{"formula": "ferroelectric orthorhombic HfO2", "xc": "r2SCAN0", "computed VBM–CBM gap [eV]": 7.1, "experimental value": "HfO2 (phase not stated): band gap = 5.55 eV"}
{"formula": "SrCa2P2", "sg": "P-3m1, no. 164", "xc": "DFT (r2SCAN)", "a [Å]": 4.705, "unit-cell edge length c [Å]": 7.492, "density ρ [g cm⁻³]": 2.655, "mean nearest-neighbour (NN) spacing [Å]": 2.924}
{"formula": "Sn2Si7C", "sg": "R3m, no. 160", "case": "(0001) in-plane biaxial strain of +1.5%, no out-of-plane cell relaxation", "xc": "hybrid DFT (HSE06)", "electronic DOS in a window of about ±0.2 eV centered on the Fermi energy [states/eV per atom]": 0.035, "strain energy [meV per atom]": 6.266, "mean in-plane stress σ_∥ (positive = tensile) [GPa]": 3.177}
{"formula": "In4GaAlN6", "sg": "P3m1", "xc": "DFT-PBEsol", "incompressibility [GPa]": 150}
{"formula": "ordered PtBr0.5Cl2.5I", "sg": "Cm, no. 8", "xc": "r2SCAN+D3(BJ)", "remark": "doubtful", "V/N [Å³/atom]": 26}
{"formula": "ScHfMo4", "sg": "F-43m, no. 216", "xc": "optB88-vdW", "lowest q = 0 optical phonon frequency ν_opt (minus sign if imaginary) [cm^-1]": 132.5}
{"formula": "SrHfAu2", "sg": "P4/mmm, no. 123", "xc": "optB86b-vdW", "remark": "without LO-TO splitting", "highest phonon wavenumber at q = 0 (without LO–TO splitting) [cm^-1]": 139}
{"formula": "TaMo4", "sg": "P-1, no. 2", "xc": "DFT (r2SCAN)", "V/N [Å³/atom]": 16}
{"formula": "HfTiMoCu", "sg": "P4mm, no. 99", "xc": "PET-OMat-S (machine-learned potential)", "elastic stiffness c44 [GPa]": 30.49, "Voigt-Reuss-Hill Poisson ratio ν_VRH": 0.367, "longitudinal sound velocity v_l (polycrystalline) [km/s]": 4.394, "transverse elastic wave velocity in the polycrystal [km/s]": 2.011, "Debye temperature (elastic) [K]": 264.8}
{"formula": "AgTeF6", "sg": "Fm-3m, no. 225", "case": "biaxially strained by +1.6% in the (111) plane", "xc": "PET-MAD-S 1.6 (machine-learned potential)", "V/N [Å³/atom]": 20}
{"formula": "PbTe", "sg": "P63/mmc, no. 194", "case": "+1.6% [11-20] uniaxial strain", "xc": "DFT-PBEsol", "computed VBM–CBM gap [eV]": 0.0, "experimental value": "unstrained PbTe (phase not stated): band gap = 0.31 eV (300 K, at L point)"}
{"formula": "LiGdPtGe2", "sg": "I-4m2, no. 119", "xc": "AM05+U", "electronic DOS in a window of about ±0.2 eV centered on the Fermi energy [states/eV per atom]": 0.358, "spin polarisation in the vicinity of the Fermi level [%]": -12.76, "maximum site-projected spin moment [μ_B]": 6.930}
{"formula": "Ca2PtSe", "sg": "P4/mmm, no. 123", "xc": "DFT (LDA)", "computed VBM–CBM gap [eV]": 1.0}
{"formula": "Hg2B", "sg": "P-3m1", "xc": "hybrid DFT (HSE06)", "lowest q = 0 optical phonon frequency ν_opt (minus sign if imaginary) [cm^-1]": -478.2}
{"formula": "InBPAs", "sg": "P3m1, no. 156", "xc": "hybrid DFT (HSE06)", "computed smallest valence-to-conduction band gap at the same k-point [eV]": 0.674}
{"formula": "O3-NaCoO2", "sg": "R-3m, no. 166", "xc": "DFT (r2SCAN)", "density ρ [g cm⁻³]": 5.098, "mean nearest-neighbour (NN) spacing [Å]": 2.026, "a [Å]": 2.882, "unit-cell edge length c [Å]": 15.48, "average bond length from Na to its 6 closest atoms [Å]": 2.306, "experimental value": "a = 2.88, c = 15.58 Å (rhombohedral, ABCABC oxygen packing, powder)"}
{"formula": "Ca2Cu3Sn", "sg": "R-3m, no. 166", "case": "with the lattice vectors of Ca2Pt3Sn", "xc": "HISS+SOC", "electronic DOS in a window of about ±0.2 eV centered on the Fermi energy [states/eV per atom]": 0.367}
{"formula": "Fr2BaPbF6", "sg": "R3, no. 146", "xc": "PET-MAD-S 1.6 (machine-learned potential)", "V/N [Å³/atom]": 24}
{"formula": "BaAgI5Br", "sg": "P1, no. 1", "xc": "HSE12s", "remark": "doubtful: the average over energy may be far from the value at the Fermi level itself, and can even change the other way", "electronic DOS in a window of about ±0.2 eV centered on the Fermi energy [states/eV per atom]": 0.451}
{"formula": "SrPbTe2", "sg": "R-3m, no. 166", "case": "with the lattice vectors of SrCaTe2", "xc": "hybrid DFT (HSE06)", "computed smallest valence-to-conduction band gap at the same k-point [eV]": 2.121}
{"formula": "TaAu5", "sg": "P4/mmm, no. 123", "xc": "DFT (r2SCAN)", "remark": "doubtful", "e-ph resistivity at 300 K (I ∥ ab) [μΩ·cm]": 11.55, "c-axis electron-phonon resistivity at 300 K [μΩ·cm]": 18.85, "dimensionless electron–phonon coupling λ_el-ph": 0.425}
{"formula": "ZrCoNiGa", "sg": "Imm2", "xc": "DFT-PBEsol", "electronic DOS in a window of about ±0.4 eV centered on the Fermi energy [states/eV per atom]": 0.850, "spin polarisation in the vicinity of the Fermi level [%]": -2.93, "maximum site-projected spin moment [μ_B]": 0.230}
{"formula": "CaPd2Au4", "sg": "I4/mmm, no. 139", "xc": "DFT (r2SCAN)", "e-ph resistivity at 300 K (I ∥ ab) [μΩ·cm]": 10.26, "c-axis electron-phonon resistivity at 300 K [μΩ·cm]": 19.16, "dimensionless electron–phonon coupling λ_el-ph": 0.203, "mean free path of electrons at 300 K [nm]": 17.66}
{"formula": "KNaZnS2", "sg": "C2/c, no. 15", "xc": "DFT-PBEsol", "directionally averaged hole effective mass (harmonic mean) [m0]": 1.049}
{"formula": "La2RhPd", "sg": "P4/mmm", "xc": "PET-OMat-S (machine-learned potential)", "formation energy from the elements [eV per atom]": -0.7}
{"formula": "AgIr2Cu", "sg": "P4/mmm", "xc": "PET-OMat-S (machine-learned potential)", "lowest q = 0 optical phonon frequency ν_opt (minus sign if imaginary) [cm^-1]": 65.22}
{"formula": "Sc2Zr2CoNiZn2", "sg": "I4mm, no. 107", "xc": "DFT (r2SCAN)", "V/N [Å³/atom]": 17}
{"formula": "Ru5PdSi4", "sg": "P4/mmm, no. 123", "xc": "SevenNet-l3i5 (machine-learned potential)", "remark": "without LO-TO splitting", "highest phonon wavenumber at q = 0 (without LO–TO splitting) [cm^-1]": 369}
{"formula": "AgCuIn2Te4", "sg": "I-42m", "case": "+2% biaxial strain in the (001) plane", "xc": "B3LYP", "computed VBM–CBM gap [eV]": 0.8}
{"formula": "Pt2ZrTiS4Se4", "sg": "C2/m", "case": "on the lattice of Hf2ZrTiS4Se4", "xc": "rVV10", "lowest q = 0 optical phonon frequency ν_opt (minus sign if imaginary) [cm^-1]": -131.7}
{"formula": "ScTaC2", "sg": "R3m, no. 160", "xc": "SevenNet-0 (machine-learned potential)", "lowest q = 0 optical phonon frequency ν_opt (minus sign if imaginary) [cm^-1]": 157.6}
{"formula": "Pd2CuSn4", "sg": "R-3m, no. 166", "case": "pressurized to 3 GPa", "xc": "DFT (r2SCAN)", "lowest q = 0 optical phonon frequency ν_opt (minus sign if imaginary) [cm^-1]": 55.08}